Calculations on HfMn2Pt9 (P-3m1, No. 164) with PBEsol yield a bulk modulus B_0 of 249 GPa. Calculations on SrZn3Al4 (P4/mmm, No. 123) with PBEsol yield a bulk modulus B_0 of 68 GPa. Calculations on Ir2In2B (Immm, No. 71) with PBEsol yield a bulk modulus B_0 of 169 GPa. Calculations on IrRhZnAl (F-43m, No. 216) with PET-MAD-S 1.6 (machine-learned potential) yield a bulk modulus B_0 of 198 GPa. Calculations on strontium aluminum niobate (Sr2AlNbO6) (Fm-3m, No. 225) with PBEsol yield a bulk modulus B_0 of 181 GPa. Calculations on V3Mn6Al2Ga (Immm, No. 71) with SevenNet-0 (machine-learned potential) yield a bulk modulus B_0 of 163 GPa. Calculations on Pt4S7Te (R3m) with PBEsol yield a bulk modulus B_0 of 52 GPa. Calculations on Cs2K2OAt2 (I4/mmm, No. 139) with PBE0 yield a bulk modulus B_0 of 10 GPa.